La3AlTiS7 (space group P63), neutral La vacancy, La-rich by DFT-r2SCAN → unrelaxed defect formation energy 5.98 eV, total moment difference (final − initial) -3 μB
O3SrTi (space group Imma, #74), neutral O-site vacancy, site 8g at 0.25 0.51 0.25, O-rich by DFT-r2SCAN → unrelaxed defect formation energy 6.48 eV, total moment difference (final − initial) 0.0 μB
Ca2CuFeO3S (space group P4/nmm), neutral Ca vacancy, site 2c at 0.25 0.25 0.41, Ca-rich by DFT-r2SCAN → unrelaxed defect formation energy 6.43 eV, total moment difference (final − initial) 0.0 μB
AuCd-type IrMo, neutral Ir-site vacancy, Ir-rich by DFT-r2SCAN → unrelaxed defect formation energy 3.70 eV, total moment difference (final − initial) 0.0 μB
GdHf2LaO7 (space group Imma, #74), neutral Gd-site vacancy, Gd-rich by DFT-r2SCAN → unrelaxed defect formation energy 15.60 eV, total moment difference (final − initial) 6 μB
Na4B2O5 (space group C2/c), neutral O vacancy, site 4e at 0 0.43 0.25, O-rich by DFT-r2SCAN → unrelaxed defect formation energy 6.85 eV, total moment difference (final − initial) 0.0 μB
Au2HfZr (space group P4mm, #99), neutral Hf-site vacancy, Hf-rich by DFT-r2SCAN → unrelaxed defect formation energy 3.53 eV
Fe2Sc3Si3 (space group Cmcm, #63), neutral Fe-site vacancy, Fe-rich by DFT-r2SCAN → unrelaxed defect formation energy 1.52 eV, total moment difference (final − initial) 2.1 μB
B2GeIr5Mg2 (space group P4/mbm, #127), neutral Ir-site vacancy, site 8j at 0.07 0.21 0.5, Ir-rich by DFT-r2SCAN → unrelaxed defect formation energy 2.08 eV, total moment difference (final − initial) 0.0 μB
geversite (PtSb2), neutral Pt-site vacancy, Pt-rich by DFT-r2SCAN → unrelaxed defect formation energy 3.95 eV, total moment difference (final − initial) 0.0 μB
Y2SiO4(CO3) (space group P-1), neutral Y vacancy, site 2i at 0.24 0.33 0.31, Y-rich by DFT-r2SCAN → unrelaxed defect formation energy 16.79 eV, total moment difference (final − initial) 1 μB
Rb2Cu(H2P2O7)2·2H2O (space group P-1, #2), neutral P-site vacancy, site 2i at 0.25 0.69 0.76, P-rich by DFT-r2SCAN → unrelaxed defect formation energy 15.95 eV, total moment difference (final − initial) -1 μB
tetradymite-type Sb2Te2Se (space group R-3m), neutral Te vacancy, Te-rich by r²SCAN+rVV10 → unrelaxed defect formation energy 1.89 eV, total moment difference (final − initial) 0.0 μB
CrVO4-type InO4P, neutral O-site vacancy, site 8f at 0 0.25 0.06, O-rich by DFT-r2SCAN → unrelaxed defect formation energy 4.78 eV, total moment difference (final − initial) 0.0 μB
Ba2Sc2(B2O5)(BO3)2 (space group C2/c), neutral B vacancy, site 8f at 0.05 0.33 0.91, B-rich by DFT-r2SCAN → unrelaxed defect formation energy 10.65 eV, total moment difference (final − initial) 1 μB
orthorhombic GaLaO3 (space group Pnma, #62), neutral Ga-site vacancy, Ga-rich by DFT-r2SCAN → unrelaxed defect formation energy 10.55 eV, total moment difference (final − initial) 1 μB